Computed values

Task: estimate the HSE06, as a correction to r2SCAN+rVV10 result for orthorhombic bismuth sulfide (1 0 0) (Pnma, #62).
Answer: IP (HSE06, most stable facet) 6.01 eV and electron affinity χ calculated with HSE06 4.14 eV

Q: What does HSE06, as a correction to r2SCAN+rVV10 give for tetragonal Y₃Si₆N₁₁ (1 1 0) (P4bm, #100) (remark: a learned potential puts a cut that couldn't be used 0.46 J/m² lower)?
A: The IP (HSE06, most stable facet) is 4.28 eV and the electron affinity χ calculated with HSE06 is -0.02 eV.